At the MACE-MPA-0 (machine-learned potential) level, half-Heusler NiSbSc (remark: without LO-TO splitting) shows a highest phonon wavenumber at q = 0 (without LO–TO splitting) of 234 cm⁻¹.
At the HSE06@PBE level, AsGa₃O₁₂P₂ [C2] (ε_biax = -1.6% in the (001) plane) shows a calculated energy gap of 5.83 eV.
At the PET-OMat-S (machine-learned potential) level, Ti2TaNi3Ge3 [Amm2] (remark: without LO-TO splitting) shows a highest phonon wavenumber at q = 0 (without LO–TO splitting) of 299 cm⁻¹.
According to DFT (PBEsol), the yttrium scandium indium nitride YSc₂InN₄ [I4/mmm] (uniaxial [100] strain of +0.75%) (remark: without LO-TO splitting) has a highest phonon wavenumber at q = 0 (without LO–TO splitting) of 542 cm⁻¹.
According to r2SCAN meta-GGA, TaNbCo₆ intermetallic [P4/mmm] (under an applied pressure of 16 GPa) has a calculated energy gap of 0.00 eV.
At the DFT (PBEsol) level, K2PbF4 [I4/mmm] shows a cell volume per atom of 21.9 Å3/atom.
At the PBE+U level, the tungsten titanium oxide WTiO₄ [Cmmm] (uniaxial [001] strain of +2.25%) (remark: doubtful: it includes the strain energy of another functional's geometry) shows a strain energy of -9.297 meV/atom.
At the DFT (PBEsol) level, lead indium niobate [Amm2] shows a calculated energy gap of 2.83 eV.